Q: What does LAK give for In3BN4 in P3m1?
A: The atomic volume is 14 Å3/atom.

Q: What does MACE-MPA-0 (machine-learned potential) give for RuCu2Al6 intermetallic in I4/mmm?
A: The wavenumber of the lowest-lying optical phonon at the Brillouin zone centre (negative if imaginary) is 100.1 cm⁻¹.

Task: estimate the optB88-vdW result for tantalum titanium nitride (Ta2TiN3) in P-6.
Answer: atomic volume 11 Å3/atom

Task: estimate the optB88-vdW result for hexagonal Ni2In in P63/mmc.
Answer: ΔHf 0.0 eV per atom